DFT results

Formula & Space group & Case & Theory & Remark & Result & expt. \\
\hline
tetragonal BaTiO$_{3}$ & - & - & r2SCAN+D3(BJ)-ATM & - & calculated lowest direct bandgap 2.671 eV & smallest direct gap = 3.13 eV (tetragonal, single crystal, 298 K, from k^2 extrapolation, optical absorption edge) \\
TiMnV$_{4}$Mo$_{2}$ intermetallic & Pmmn, no. 59 & -2.4% (001) biaxial strain, out-of-plane dimension fixed & PBEsol & - & density of states N(E) averaged over approximately E$_{F}$ ± 0.4 eV 1.021 states/eV per atom; ΔE vs. the undeformed cell 23.81 meV atom⁻¹; average in-plane stress (tensile positive) -12.15 GPa & - \\
Mg$_{2}$ZnAl intermetallic & Amm2, no. 38 & - & r2SCAN+D4 & doubtful: it includes the strain energy of another functional's geometry & energy difference ΔE with respect to the P63/mmc phase -68.64 meV atom⁻¹ & - \\
CoAgCuAl intermetallic & Pmmm, no. 47 & at the lattice parameters of PtAgCuAl & r2SCAN & - & calculated band gap 0.0 eV & - \\
UNiSn$_{2}$ intermetallic & P4/nmm, no. 129 & - & PBEsol & not the ground state & formation energy -0.1 eV/atom & - \\
SrLaZn$_{2}$Si$_{2}$ (strontium lanthanum zinc silicide) & P$\bar{3}$m1, no. 164 & +2.25% equibiaxial strain in (0001) & LDA & - & calculated band gap 0.0 eV & - \\
NaRuO$_{3}$ (sodium ruthenium oxide) & R$\bar{3}$c, no. 167 & - & r2SCAN & not the ground state & density of states N(E) averaged over approximately E$_{F}$ ± 0.4 eV 0.420 states/eV per atom; spin polarization near E$_{F}$ 39.74 % & - \\
Ca$_{2}$CPNIBr & Pm, no. 6 & - & r2SCAN & - & Ca-site bond distance averaged over the first neighbor shell 3.093 angstrom & - \\
SrCaAg2AsP & P-3m1 & -1.5% biaxial strain in the (0001) plane & HSE06 & - & volume 23 A^3/atom & - \\
Y$_{5}$ScGa$_{2}$O$_{2}$ (yttrium scandium gallium oxide) & Amm2, no. 38 & +4.5% shear deformation between [010] and [100] & r2SCAN & - & mean nearest-neighbour distance 2.484 angstrom; shortest bond length from Y to its first coordination sphere 2.409 angstrom; maximum distance from Y to its first-shell neighbors 2.487 angstrom & - \\
Ga5BP4Sb2 & P3m1 & - & PET-OMAD-S (machine-learned potential) & - & wavenumber of the lowest-lying optical phonon at the Brillouin zone centre (negative if imaginary) 35.63 1/cm & - \\
CH3GeNO & Pnma & at 4 GPa & rVV10 & - & calculated band gap 4.5 eV & - \\
Ca3RhCu & P21/m & +1.6% biaxial strain in the (100) plane, other dimensions held & PBEsol & - & calculated band gap 0.0 eV & - \\
MnAl intermetallic & P4/mmm, no. 123 & -1.5% [001] uniaxial strain & PBEsol & - & density of states N(E) averaged over approximately E$_{F}$ ± 0.2 eV 0.541 states/eV per atom; ⟨v$_{F}$⟩ 4.599 10⁵ m/s; spin polarization near E$_{F}$ -41.06 %; largest local magnetic moment (spin contribution) 2.247 Bohr magnetons; ΔE vs. the undeformed cell 0.678 meV atom⁻¹; uniaxial tensile stress (negative in compression) -1.053 GPa & unstrained MnAl (τ, P4/mmm): ordered moment = 1.94 μB (for Mn) \\
Gd$_{2}$CN$_{2}$O$_{2}$ & P$\bar{3}$m1, no. 164 & - & PBEsol+SOC & - & calculated band gap 2.7 eV & - \\
In$_{4}$Bi intermetallic & P$\bar{3}$m1, no. 164 & - & LDA & - & volume 27 A^3/atom & - \\